At the PBE+D3(BJ) level, NiCdO4 (#38) shows a volume of 10.8 Å³/atom.
According to rev-vdW-DF2, Hf2TiS3Se3 (#8) (ε_biax = +0.75% in the (001) plane) has a volume of 22.7 Å³/atom.
At the SevenNet-0+D3(BJ) (machine-learned potential) level, Mo4Se7Te (Pm) (+4.5% biaxial strain in the (001) plane) shows a volume of 21.8 Å³/atom.
At the GFN1-xTB (tight binding) level, Sn4Ge3C (P-43m) shows a volume of 24.0 Å³/atom.
According to PET-MAD-S 1.6 (machine-learned potential), SnGe2N4 (#160) (ε_biax = +1.6% in the (0001) plane) has a volume of 11.3 Å³/atom.
At the DFT (PBE) level, ScBN2 (#156) shows a volume of 10.3 Å³/atom.
According to DFT (PBE), cubic Cs2SnBr6 has a volume of 38.4 Å³/atom.
At the DFT (PBE) level, Ca2MnNbO6 (#123) shows a volume of 12.2 Å³/atom.